Crystal; System; Functional; Result
intermediate in the aqueous cleavage of the Zn-O bond of Zn(OH)(H2O)2-OZn(OH)(H2O)2 (a cluster model of an oxide of In, Ga, Zn or Sn, such as IGZO or ITO) by acetic acid; "3 further explicit waters, etchant at 1 mol/L, a path on which the metal first binds the new group; at this point: with the bond whole and a new group other than water on the metal"; ωB97M-V/SMD//B3LYP-D4; "bond order (Wiberg) of the Zn–O linkage to the departing fragment 0.19; intrinsic atomic orbital partial charge on the central zinc atom 1.55 e; q_IAO(leaving O) -1.19 e"
first transition state in the aqueous cleavage of the Zn-O bond of Zn(OH)(H2O)2-OGa(OH)2(H2O) (a cluster model of an oxide of In, Ga, Zn or Sn, such as IGZO or ITO) by H3PO4; "3 further explicit waters, etchant at 1 mol/L, a path on which the metal first binds the new group; at this point: Zn-O forms"; ωB97M-V/SMD//B3LYP-D4; "bond order (Wiberg) of the Zn–O linkage to the departing fragment 0.16; intrinsic atomic orbital partial charge on the central zinc atom 1.57 e; q_IAO(leaving O) -0.98 e"
intermediate in the aqueous cleavage of the Zn-O bond of Zn(OH)(H2O)2-OZn(OH)(H2O)2 (a cluster model of an oxide of In, Ga, Zn or Sn, such as IGZO or ITO) by HF2⁻; "3 further explicit waters, etchant at 1 mol/L, a path on which the metal first binds the new group; at this point: with the bond whole and a new group other than water on the metal"; ωB97M-V/SMD//B3LYP-D4; "bond order (Wiberg) of the Zn–O linkage to the departing fragment 0.17; intrinsic atomic orbital partial charge on the central zinc atom 1.55 e; q_IAO(leaving O) -1.18 e; Zn–F Wiberg index for the newly created bond 0.15"